Computed values

When AlSi$_2$O$_5$F (P1, no. 1) is calculated with DD-r2SCANH, the DD-r²SCANH direct–fundamental gap difference E$_g$,dir − E$_g$ is 0.00 eV.
We ran r2SCAN meta-GGA on CuInSiS$_4$ (I$\bar{4}$, no. 82) and found that its average volume per atom is 21.8 Å³/atom.